Simulation summary

When FC6H4NH2 adsorbed on methylated a-SiO2 representing SiOCH, with surface densities of 2.8 nm⁻² for Si-CH3 and 1.4 nm⁻² for OH (1.45 nm² supercell, gas pressure 10 Pa) is calculated with transition-state theory on rev-vdW-DF2//r2SCAN+rVV10 (remark: not checked against measurements; one patch of a glass that a learned potential made; the slab may have a lower form), the log10 of the equilibrium fractional coverage by the intact molecule at 250 °C, ignoring reactions is -5.7.